{"formula": "nickel at the (11-22)[1-100] symmetric tilt grain boundary in hcp ruthenium", "case": "one solute atom per 0.95 nm²", "xc": "r²SCAN", "remark": "not checked against measurements; the host has moments that may be an artifact", "E_seg^FS (substitutional site in bulk Ru → most stable site on either fracture surface, negative = bound) [eV]": -0.73}
{"formula": "Cu segregated to the coincidence interface between Ru(0001) and TiN(001)", "case": "one solute atom per 1.01 nm², matched at 16:11 surface cells, rotated by 4.3°, TiN strained by 3.1% and -0.2%", "xc": "r²SCAN", "remark": "not checked against measurements; an idealized interface, with no sites tried inside the TiN; may not be fully relaxed", "free-surface segregation energy of a solute from a substitutional site in bulk Ru to the Ru fracture surface (negative if bound) [eV]": -0.94}
{"formula": "Ru(0001)/β-Si3N4(0001) CSL heterointerface containing Si", "case": "one solute atom per 1.58 nm², matched at 25:3 surface cells, rotated by 30°, Si3N4 strained by 2.6% and 2.6%", "xc": "r²SCAN", "remark": "not checked against measurements; an idealized interface, with no sites tried inside the Si3N4; includes a transfer of charge that parted faces wouldn't have", "ΔE_seg (free surface) for a solute moving from a bulk Ru substitutional site onto the Si3N4 fracture surface, negative if bound [eV]": 0.53}